Computed values

Q: What does r2SCAN+rVV10 with independent particles and HSE06's gap give for Cs2Te3 (Cmc21)?
A: The electronic permittivity by independent particles is 7.52, the spread of the onset of absorption between polarisations is 0.38 eV, the limiting solar efficiency of a film 500 nm thick is 29.3 % and the absorption coefficient at 589 nm is 23.06 per μm.

Task: estimate the HSE result for orthorhombic CsCuO (Cmcm).
Answer: theoretical least direct gap 2.26 eV

Q: What does r²SCAN give for layered perovskite Li2SrTa2O7 (I4/mmm)?
A: The density is 6.75 g/cm³, the energy above competing phases is -1 meV/atom and the cohesive energy is 6.44 eV/atom.

Task: estimate the r2SCAN+rVV10 result for rhombohedral K2Ag2BH4 (R3m).
Answer: energy of formation -0.2 eV/atom